Compound  System  Theory  Remark  E_form from bulk monoclinic P21/c and free molecular H2O at 0 K [meV per cation]  Bulk energy of the parent phase with respect to monoclinic P21/c bulk [meV per cation]
a free-standing (001) film of 6 cation layers cut from antipolar orthorhombic (Pbca) ZrO2  indexed on a 10.1 × 5.3 × 5.1 Å cell, with 5 H2O taken up on each face per 53 Å² cell  PBEsol on r²SCAN+rVV10 geometries  not checked against measurements  -88.4  41.0
free-standing (001) slab of monoclinic (P21/c) Hf0.5Zr0.5O2 with 4 cation layers  alternating Hf and Zr planes, 2 H2O adsorbed per 27 Å² cell on each surface  PBEsol on r²SCAN+rVV10 geometries  not checked against measurements  -57.7  0.1